First-principles data

## Cd₂ZnS₂Se in Cm, monoclinic, V_Se (q = 0) center (site 2 of 2), 24 atoms per supercell
r2SCAN+rVV10 results
calculated widest gap near the Fermi level: 1.734 eV
calculated gap between filled and empty levels: 1.734 eV

## HfNi₄Si₂ in P4₂/mnm, tetragonal, V_Ni (q = 0) center, 28 atoms per supercell
r2SCAN+rVV10 results
density of states within about 0.4 eV of the Fermi level: 0.714 states/eV per atom

## Hf₄C₂SiGe in P-6m2, hexagonal, (11-20) surface, thickness t = 6.5 Å
r2SCAN+D3(BJ) results
remark: doubtful: this method may have relaxed the cell to another structure than the given one
surface energy: 2.52 J/m²

## ordered BeSe₀.₅Te₀.₅ in I-42d, tetragonal, (110) surface, thickness t = 11.4 Å
WC results
calculated band gap: 3.79 eV

## NaLiCO₃ in P6₃/mmc, hexagonal
HSE results
remark: doubtful: the cell and its end members may not have kept one structure
energy of mixing from Na2CO3 and Li2CO3 in the P63/mmc structure: 71.53 meV/atom

## AuCuIn₂Sn₄ in P3m1, trigonal, Sn_Cu (q = 0) center, pure-element reservoirs, 32-atom supercell
r²SCAN results
formation energy: 0.67 eV

## HgAlGaTe2Se2 in P1
vdW-DF3-opt1 results
remark: doubtful: it includes the strain energy of another functional's geometry
formation energy: -0.42 eV per atom

## Ca₂PdAl₃ in P6₃/mmc, hexagonal
PET-OMAD-S (machine-learned potential) results
elastic constant C44: 50.24 GPa
Poisson's ratio (Hill average): 0.223
longitudinal speed of sound in a polycrystal: 5.809 km/s
transverse speed of sound in a polycrystal: 3.470 km/s
elastic Debye temperature: 423.5 K